First-principles data

Compound	System	Functional	Remark	Result
bare Ru(0001)	RuO4 adsorbed on a full inhibitor layer of 1-hexyne (bound by BuCCH → C6H9* + ½ H2; 6.3 per nm²), less one molecule per cell,, 1.57 nm² cell	optB88-vdW//r2SCAN+rVV10	not checked against measurements; it binds more strongly between the inhibitors; the adsorbed precursor is ionized, so this holds only at about one per cell	ΔE_ads for the molecularly adsorbed state (negative = stable) -0.87 eV
bare W(110)	reaction C2F3O* + H2 → C2HF3O + H* at a full inhibitor layer of CF3COOH (bound by CF3COOH → C2OF3* + O* + ½ H2; 3.4 per nm²), 1.48 nm² cell, gas at 10 Pa	transition-state theory on rev-vdW-DF2//r2SCAN+rVV10	r2SCAN+rVV10 missed its lab check on layers' densities and losses; the loss may only thin the layer	log10 of the net rate per site in s⁻¹ at 150 °C, ignoring competing reactions -13.3; log10 of the net rate per site in s⁻¹ at 250 °C, ignoring competing reactions -7.8; log10 of the net rate per site in s⁻¹ at 350 °C, ignoring competing reactions -5.2; log10 of the net rate per site in s⁻¹ at 450 °C, ignoring competing reactions -3.4
amorphous HfO2 film surface with an areal OH density of 6.7/nm²	reaction O-H* + MoCp2H2 → O-MoH(C5H5)2* + H2 (MoCp2H2 = bis(cyclopentadienyl)dihydridomolybdenum), slab cell with a surface area of 1.19 nm²	r2SCAN+rVV10	not checked against measurements; one patch of a glass that a learned potential made	reaction energy from the separated reactants to the adsorbed products -0.09 eV; ΔE, separated reactants → separated products -0.04 eV; reaction energy from the separated reactants to the separated products, with the surface annealed -0.22 eV; gaseous product desorption energy 0.05 eV
clean TiN(100)	reaction [C6H5N]H* + Mn(iPr-amd)2 → [C6H5N]Mn(iPr-amd)* + HiPr-amd (Mn(iPr-amd)2 = bis(N,N'-diisopropylacetamidinato)manganese) at a full inhibitor layer of aniline (bound by aniline → C6H6N* + ½ H2; 4.5 per nm²), less one molecule per cell,, 1.78 nm² periodic slab, gas held at 10 Pa	transition-state theory on rev-vdW-DF2//r2SCAN+rVV10	not checked against measurements; a higher saddle may lie on the way; an unconfirmed saddle; with estimated vibrations	Arrhenius parameter E_a for the rate constant from the adsorbed state at 250 °C 3.10 eV; log10[k(250 °C)/s⁻¹] for the adsorbed precursor state reacting -17.8; log10 of the back-reaction rate constant in s⁻¹ at 250 °C 11.1; log10 of the probability of reaction per gas-surface collision at 250 °C -32.0
methylated amorphous SiO2 (a model of SiOCH), with 2.8 Si-CH3 and 1.4 OH per nm², carrying the product of O-H* + Ru(EtCp)(NC4H4) → O-Ru(EtCp)* + pyrrole	reaction Ru(EtCp)* + H2 → RuH(EtCp)* + H* (with that H on an atom that held the fragment), 1.45 nm² periodic slab, gas held at 10 Pa	transition-state theory on r2SCAN+rVV10	not checked against measurements; one patch of a glass that a learned potential made; the product can fall back, so it assumes a further step that takes 1 s; the reference surface relaxed to a lower form; the slab may have a lower form	log10 of the net rate per site in s⁻¹ at 150 °C, ignoring competing reactions -16.3; log10 of the net rate per site in s⁻¹ at 250 °C, ignoring competing reactions -15.2; log10 of the net rate per site in s⁻¹ at 350 °C, ignoring competing reactions -14.4; log10 of the net rate per site in s⁻¹ at 450 °C, ignoring competing reactions -13.8
Cu(100)(c(2×2))-Cl with Cl at θ = 0.5 in hollow sites of fourfold coordination	reaction RuO4 → RuO3* + O*, slab cell with a surface area of 1.01 nm²	RPBE//r2SCAN+rVV10	not checked against measurements; other bonds change too	ΔE_rxn (separated reactants → adsorbed products, surface annealed) 1.53 eV